Simulation summary

compound	space group	system	method	remark	result	expt.
ordered Ga₀.₁₂₅Al₀.₈₇₅Sb	Cm	neutral gallium antisite on the antimony site (site 3 of 8), 32-atom supercell, referenced to the pure elements	HSE06	doubtful: it includes the strain energy of another functional's geometry	E_f 2.5 eV	-
Bi₃In₂Ca₂	-	(001)-oriented film, ~10 Å thick ({0001} of the parent hexagonal lattice), outermost In replaced by Ga	HSE06	doubtful	work function Φ 4.4 eV	-
Mg2AgGaS4	I-42m	(100) surface, 8.5 Å film	r2SCAN	-	ionisation energy 6.5 eV	-
TiBi4	C2/c	(001) surface, 9.0 Å film	r2SCAN	-	average nearest-neighbor distance ⟨dNN⟩ 2.861 angstrom; slab thickness between the outermost nuclei 8.457 angstrom; minimum interatomic distance 2.757 angstrom	-
ordered MoRh₆Sn₀.₅Ge₀.₅	I4/mmm	-	PET-MAD-S 1.6 (machine-learned potential)	-	bulk modulus 226 GPa	-
Al₁₀CuCoW₄	Pmmm	germanium replacing aluminum (next to 6 Al, 1 Co, 1 Cu and 4 W), 5% Ge substitution	PBEsol+DMFT	-	largest lasting magnetic moment of any d shell in the paramagnetic regime 1.202 μB; highest instantaneous on-site magnetic moment of the d electrons 1.664 μB	-
Cu₃Pd(0001) surface	P6₃/mmc	thickness t = 8.4 Å	PBEsol	-	surface energy γ 1.6 J m-2	-
Ba4CuAu2	C2/m	-	r2SCAN	-	bulk modulus 21 GPa	-
NbVN2	Imm2	-	MACE-MPA-0 (machine-learned potential)	-	mean atomic volume 10 Å³/atom	-
ordered SrAu₂Ga₁.₅Al₀.₅	P-4m2	neutral gallium antisite on the gold site (site 1 of 3), 30-atom supercell, referenced to the pure elements	PBEsol	-	E_f 0.2 eV	-
Co₃RhMn₄(1 0 0) surface	I4/mmm	thickness t = 6.1 Å	BEEF-vdW	-	work function Φ 4.8 eV	-
BeO	F-43m	-	HSE06	-	length of lattice vector a 3.788 angstrom; crystallographic density Dx 3.055 g/cm^3; average nearest-neighbor distance ⟨dNN⟩ 1.640 angstrom; minimum interatomic distance 1.640 angstrom	BeO (bromellite, P63mc): density = 3.02 g/cm³
Ti₄CP₂N(11-20) surface	P-3m1	thickness t = 7.8 Å	LDA	-	work function Φ 4.1 eV	-
L12 Pd₃Ti	-	lithium replacing palladium, 1/24 substitution	PBEsol	-	substitution energy E_sub 1.1 eV	-
CsRbAuCl	R3m	-	PBEsol	-	conduction-band effective mass 0.43 mₑ	-
Cu₂CoRu(1 1 0) surface	P4/mmm	thickness t = 7.1 Å	PBEsol	-	surface energy γ 2.3 J m-2	-
Pt4Cu3	R3	neutral Pt-on-Cu antisite, 28-atom cell	r2SCAN	-	N(E) within ~0.4 eV of EF 0.799 states/eV per atom	-
K2CdGeSe4	I-42m	(100) surface, 11.9 Å film	WC	doubtful: it includes the strain energy of another functional's geometry	surface energy γ 0.2 J m-2	-
Cd₂MgSeTe₂	P3m1	neutral magnesium vacancy (next to 3 Se and 1 Te), 36-atom supercell, referenced to the pure elements	PBEsol	-	E_f 4.2 eV	-
RuZrGe	Pnma	-	MS-PBEl	-	calculated energy band gap 0.0 eV	-
Ru2NiCuAl4	Pmmm	-	HISS+SOC	-	N(E) within ~0.4 eV of EF 0.171 states/eV per atom	-
Al₆GaN₇	Imm2	carbon replacing nitrogen (site 1 of 4), 14.3% C substitution	revTPSS	doubtful	total magnetization of the cell 0.250 μB; largest on-site spin moment 0.072 μB	-
ordered W₀.₅Mo₀.₅Se₀.₅Te₁.₅	P3m1	bismuth replacing molybdenum (site 1 of 2), 1/6 substitution	r2SCAN+rVV10	-	length of lattice vector a 3.522 angstrom; unit-cell edge length c 27.98 angstrom; mean dopant-site bond length (CN = 6) 3.009 angstrom; change in average atomic volume 3.014 %	-
CoTiSi	P-62m	-	HSE12s	-	N(E) within ~0.4 eV of EF 0.317 states/eV per atom	-